{"formula": "Cr3As", "sg": "#223", "xc": "r2SCAN", "elastic stiffness constant C11 [GPa]": 161, "elastic stiffness constant C12 [GPa]": -8.9, "elastic stiffness constant C44 [GPa]": 75.5}
{"formula": "CdGdRbTe3", "sg": "#63", "xc": "r2SCAN+rVV10", "hole effective mass along a [mₑ]": 0.23, "hole effective mass along c [mₑ]": 1.5, "effective mass of holes in the b direction [mₑ]": 1.9}